(100) slab in vacuum with 2 cation layers cleaved from bulk α-PbO2-type TiO2 (space group Pbcn), hkl relative to a 4.5 Å × 5.5 Å × 4.9 Å cell, unpassivated by one-shot HSE06 on r²SCAN+rVV10 orbitals and geometries (remark: not checked against measurements; the film left that phase as it relaxed, and what it became depends on the search; one-shot gaps come out too wide in this compound; the k-mesh can miss a band edge) -> Eea averaged over the two sides 3.80 eV, calculated VBM–CBM gap (counting any surface states) 5.13 eV